DFT results

Q: What does r2SCAN give for AuCu2PS4 (space group I-42m)?
A: The 3d-projected electron count per Cu site in the occupied bands is 9.8, the occupied Cu 3d band center relative to the valence band maximum is -2.02 eV, the 5d-projected electron count per Au site in the occupied bands is 9.7, the occupied Au 5d band center relative to the valence band maximum is -3.55 eV, the 3p-projected electron count per P site in the occupied bands is 2.8 and the 3p-projected electron count per S site in the occupied bands is 4.6.

Q: What does r2SCAN give for AgGaAl2 (space group P4/mmm)?
A: The 4d-projected electron count per Ag site in the occupied bands is 9.7, the Ag 4d-band center vs. EF (occupied states) is -5.91 eV, the 4s-projected electron count per Ga site in the occupied bands is 1.2, the Ga 4s-band center vs. EF (occupied states) is -5.37 eV, the 4p-projected electron count per Ga site in the occupied bands is 1.9 and the Ga 4p-band center vs. EF (occupied states) is -4.61 eV.